{"compound": "NiCu2Zn3", "space_group": "P-3m1", "system": "neutral Zn vacancy (next to 5 Cu and 3 Ni), 36-atom cell", "method": "DFT (r2SCAN)", "mean radial shift ⟨Δr⟩ of the defect's first neighbours (negative if inward) [Å]": -0.151, "maximum atomic displacement in the host lattice [Å]": 0.204}
{"compound": "Zr3Y5N8", "space_group": "R-3m", "system": "neutral Y vacancy (V_Y) (site 1 of 3), simulation box of 32 atoms", "method": "DFT (r2SCAN)", "mean radial shift ⟨Δr⟩ of the defect's first neighbours (negative if inward) [Å]": 0.086, "maximum atomic displacement in the host lattice [Å]": 0.124}
{"compound": "Pt2Ni2GeSi", "space_group": "P4mm", "system": "neutral Ni-on-Pt antisite (next to 1 Ge, 4 Ni, 4 Pt and 4 Si), 24-atom cell", "method": "DFT (r2SCAN)", "mean radial shift ⟨Δr⟩ of the defect's first neighbours (negative if inward) [Å]": -0.024, "maximum atomic displacement in the host lattice [Å]": 0.093}
{"compound": "RhKCs2F6", "space_group": "Fm-3m", "system": "neutral Cs-on-K antisite (Cs_K), simulation box of 40 atoms", "method": "DFT (r2SCAN)", "mean radial shift ⟨Δr⟩ of the defect's first neighbours (negative if inward) [Å]": 0.048, "maximum atomic displacement in the host lattice [Å]": 0.048}
{"compound": "Zn4Mg2S5Te", "space_group": "P3", "system": "neutral Zn-on-Mg antisite (Zn_Mg) (4-fold site), simulation box of 36 atoms", "method": "DFT (r2SCAN)", "mean radial shift ⟨Δr⟩ of the defect's first neighbours (negative if inward) [Å]": -0.084, "maximum atomic displacement in the host lattice [Å]": 0.086}
{"compound": "Al3CuNiPt", "space_group": "P3m1", "system": "neutral Al vacancy (V_Al) (next to 6 Al, 3 Cu, 2 Ni and 3 Pt), simulation box of 36 atoms", "method": "DFT (r2SCAN)", "mean radial shift ⟨Δr⟩ of the defect's first neighbours (negative if inward) [Å]": -0.157, "maximum atomic displacement in the host lattice [Å]": 0.937}
{"compound": "NiPt3La2Si4", "space_group": "P-4m2", "system": "neutral Pt-on-La antisite (Pt_La), simulation box of 30 atoms", "method": "DFT (r2SCAN)", "mean radial shift ⟨Δr⟩ of the defect's first neighbours (negative if inward) [Å]": -0.018, "maximum atomic displacement in the host lattice [Å]": 0.228}
{"compound": "GaYSe2", "space_group": "R-3m", "system": "neutral Y vacancy (V_Y), simulation box of 28 atoms", "method": "DFT (r2SCAN)", "mean radial shift ⟨Δr⟩ of the defect's first neighbours (negative if inward) [Å]": 0.216, "maximum atomic displacement in the host lattice [Å]": 0.344}
{"compound": "Ti3VC3N", "space_group": "R3m", "system": "neutral C-on-N antisite (C_N), simulation box of 32 atoms", "method": "DFT (r2SCAN)", "mean radial shift ⟨Δr⟩ of the defect's first neighbours (negative if inward) [Å]": -0.007, "maximum atomic displacement in the host lattice [Å]": 0.014}
{"compound": "Zr5S8", "space_group": "C2/m", "system": "neutral Zr vacancy (site 1 of 3), 26-atom cell", "method": "DFT (r2SCAN)", "mean radial shift ⟨Δr⟩ of the defect's first neighbours (negative if inward) [Å]": 0.036, "maximum atomic displacement in the host lattice [Å]": 0.127}
{"compound": "Zn9Cu3Mg", "space_group": "P-1", "system": "neutral Zn vacancy (V_Zn) (14-fold site), simulation box of 26 atoms", "method": "DFT (r2SCAN)", "mean radial shift ⟨Δr⟩ of the defect's first neighbours (negative if inward) [Å]": -0.029, "maximum atomic displacement in the host lattice [Å]": 0.193}
{"compound": "Nb5Zr3C4N4", "space_group": "P1", "system": "neutral N vacancy (V_N) (site 1 of 4), simulation box of 32 atoms", "method": "DFT (r2SCAN)", "mean radial shift ⟨Δr⟩ of the defect's first neighbours (negative if inward) [Å]": 0.038, "maximum atomic displacement in the host lattice [Å]": 0.112}
{"compound": "Au4Tl2S3", "space_group": "Pmmn", "system": "neutral S-on-Au antisite (S_Au) (site 1 of 2), simulation box of 36 atoms", "method": "hybrid DFT (HSE06)", "mean radial shift ⟨Δr⟩ of the defect's first neighbours (negative if inward) [Å]": 0.156, "maximum atomic displacement in the host lattice [Å]": 0.535}
{"compound": "Pd5PtLa2", "space_group": "Pbam", "system": "neutral La-on-Pd antisite (La_Pd) (site 1 of 3), simulation box of 32 atoms", "method": "DFT (r2SCAN)", "mean radial shift ⟨Δr⟩ of the defect's first neighbours (negative if inward) [Å]": 0.116, "maximum atomic displacement in the host lattice [Å]": 0.297}
{"compound": "Al3ZrHf12", "space_group": "P4/mmm", "system": "neutral Hf vacancy (V_Hf) (site 1 of 5), simulation box of 32 atoms", "method": "DFT (r2SCAN)", "mean radial shift ⟨Δr⟩ of the defect's first neighbours (negative if inward) [Å]": -0.006, "maximum atomic displacement in the host lattice [Å]": 0.046}
{"compound": "Ga6Fe6Mn", "space_group": "Immm", "system": "neutral Ga vacancy (V_Ga) (6-fold site), simulation box of 26 atoms", "method": "DFT (PBEsol)", "mean radial shift ⟨Δr⟩ of the defect's first neighbours (negative if inward) [Å]": -0.022, "maximum atomic displacement in the host lattice [Å]": 1.253}
{"compound": "CuIr2Ta", "space_group": "P4/mmm", "system": "neutral Ta-on-Cu antisite (Ta_Cu), simulation box of 32 atoms", "method": "DFT (r2SCAN)", "mean radial shift ⟨Δr⟩ of the defect's first neighbours (negative if inward) [Å]": 0.044, "maximum atomic displacement in the host lattice [Å]": 0.048}
{"compound": "MnCuSrSe3", "space_group": "Cmcm", "system": "neutral Mn vacancy (V_Mn), simulation box of 36 atoms", "method": "DFT (r2SCAN)", "mean radial shift ⟨Δr⟩ of the defect's first neighbours (negative if inward) [Å]": 0.165, "maximum atomic displacement in the host lattice [Å]": 0.289}
{"compound": "ZrBi2SrO6", "space_group": "R3", "system": "neutral Zr vacancy (V_Zr), simulation box of 40 atoms", "method": "hybrid DFT (HSE06)", "mean radial shift ⟨Δr⟩ of the defect's first neighbours (negative if inward) [Å]": 0.531, "maximum atomic displacement in the host lattice [Å]": 0.887}
{"compound": "Sr2MnFeO6", "space_group": "P4/mmm", "system": "neutral O vacancy (next to 1 Fe and 1 Mn), 40-atom cell", "method": "DFT (r2SCAN)", "mean radial shift ⟨Δr⟩ of the defect's first neighbours (negative if inward) [Å]": 0.097, "maximum atomic displacement in the host lattice [Å]": 0.150}
{"compound": "Ga5InP2As4", "space_group": "Pmm2", "system": "neutral As vacancy (V_As) (site 4 of 4), simulation box of 24 atoms", "method": "DFT (PBEsol)", "mean radial shift ⟨Δr⟩ of the defect's first neighbours (negative if inward) [Å]": -0.252, "maximum atomic displacement in the host lattice [Å]": 1.085}
{"compound": "orthorhombic BeSiN2", "space_group": "Pna21", "system": "neutral N vacancy (V_N) (site 2 of 2), simulation box of 32 atoms", "method": "DFT (r2SCAN)", "mean radial shift ⟨Δr⟩ of the defect's first neighbours (negative if inward) [Å]": 0.050, "maximum atomic displacement in the host lattice [Å]": 0.204}
{"compound": "Pd9Ta2Mg", "space_group": "P4/mmm", "system": "neutral Ta-on-Pd antisite (Ta_Pd) (site 3 of 4), simulation box of 24 atoms", "method": "DFT (r2SCAN)", "mean radial shift ⟨Δr⟩ of the defect's first neighbours (negative if inward) [Å]": 0.028, "maximum atomic displacement in the host lattice [Å]": 0.074}
{"compound": "Y4Se3S", "space_group": "Pm-3m", "system": "neutral S-on-Se antisite (S_Se), simulation box of 32 atoms", "method": "DFT (r2SCAN)", "mean radial shift ⟨Δr⟩ of the defect's first neighbours (negative if inward) [Å]": -0.124, "maximum atomic displacement in the host lattice [Å]": 0.134}